Calculations on CeY2NpO8 (Pmmm) with r2SCAN shifted to the HSE06 gap yield a real part of the refractive index for E ∥ a at 589 nm of 4.03, an index of refraction along b at a wavelength of 589 nm of 2.46 and a refractive index along the c axis at 589 nm of 2.51.
With r2SCAN meta-GGA, we obtain for BiCu2GdO2S2 (P4mm, #99) a formation enthalpy of -1.49 eV per atom.
With r2SCAN+rVV10, we obtain for Sc2Te3 (P-1, #2) a C45 of -0.3 GPa, a C46 of -2.0 GPa and a C56 of -0.1 GPa.
Calculations on La2O6RuZn (P21/m, #11) with r2SCAN meta-GGA yield an electron occupation of the 4d subshell per ruthenium atom of 5.9, an occupied Ru 4d band center relative to the valence band maximum of -3.65 eV, an electron occupation of the 2p subshell per oxygen atom of 4.9 and an occupied O 2p band center relative to the valence band maximum of -3.62 eV.